Simulation summary

Q: What does PBEsol on HSE06 geometries give for the La_{Hf}–La_{Hf} complex in HfO₂ (hafnia) (Pca2₁) (charge -1, spin 1/2, about C1 symmetry, nucleus: La with 8 O at 2.22 to 3.01 Å, part of the defect, 6.37 Å from the atom with the most spin) (remark: this charge is never the stable one; the defect's images may have set the spin's place; the electron may be partly the host's own)?
A: The net unpaired spin inside the atomic Voronoi polyhedron is 0.000 electrons.

Task: estimate the HSE06 result for the Hᵢ–N_{P} complex in 3C-gallium phosphide (charge 0, spin 1/2, about C3v symmetry, nucleus: P with 4 Ga at 2.36 Å, 9.97 Å from the atom with the most spin, mean of 3 alike).
Answer: net unpaired spin inside the atomic Voronoi polyhedron 0.001 electrons

Q: What does HSE06 give for Zr on In's site next to interstitial O in bixbyite In2O3 (Ia-3) (charge 0, spin 1/2, on the In site with 6 O at a mean 2.19 Å, about C1 symmetry, nucleus: In with 6 O at 2.12 to 2.27 Å, 2.59 Å from the atom with the most spin) (remark: this charge is never the stable one)?
A: The net unpaired spin inside the atomic Voronoi polyhedron is 0.002 electrons, the local s-channel spin population (PAW-sphere projection) is -0.003 electrons, the p-orbital spin population in the atom's PAW sphere is -0.001 electrons and the d-orbital spin population in the atom's PAW sphere is 0.003 electrons.

Q: What does r2SCAN on HSE06 geometries give for the Cᵢ–Be_{C} complex in diamond (carbon) (charge -1, spin 1/2, about C1 symmetry, nucleus: C with 4 C at 1.49 to 1.56 Å, 2.17 Å from the atom with the most spin) (remark: this charge is never the stable one)?
A: The net unpaired spin inside the atomic Voronoi polyhedron is 0.036 electrons.

Q: What does DD-PBE0 on HSE06 geometries give for the S_{O}–Al_{Si} complex in low quartz (silica) (charge +2, spin 1/2, about C1 symmetry, nucleus: Si with 3 O at 1.58 to 1.59 Å and 1 S at 2.35 Å, 2.35 Å from the atom with the most spin)?
A: The net unpaired spin inside the atomic Voronoi polyhedron is -0.001 electrons.

Task: estimate the PBEsol on HSE06 geometries result for the Ge_{La}–Ge_{La} complex in hexagonal lanthana (charge +1, spin 1/2, about C1 symmetry, nucleus: La with 7 O at 2.31 to 3.03 Å, 4.89 Å from the atom with the most spin) (remark: this charge is never the stable one).
Answer: net unpaired spin inside the atomic Voronoi polyhedron 0.006 electrons

Q: What does r2SCAN on HSE06 geometries give for the V_{Si}–N_{C} complex in β-silicon carbide (3C polytype, charge -1, spin 1, about C3v symmetry, nucleus: Si with 4 C at 1.88 to 1.89 Å, 4.66 Å from the atom with the most spin, mean of 6 alike)?
A: The net unpaired spin inside the atomic Voronoi polyhedron is 0.004 electrons.

Task: estimate the HSE06 result for Pt on Ga's site in zinc-blende GaAs (F-43m) (charge -2, spin 1/2, about Cs symmetry, nucleus: Ga with 4 As at 2.42 to 2.47 Å, 3.89 Å from the atom with the most spin).
Answer: net unpaired spin inside the atomic Voronoi polyhedron 0.019 electrons, local s-channel spin population (PAW-sphere projection) 0.007 electrons, p-orbital spin population in the atom's PAW sphere 0.008 electrons and d-orbital spin population in the atom's PAW sphere 0.002 electrons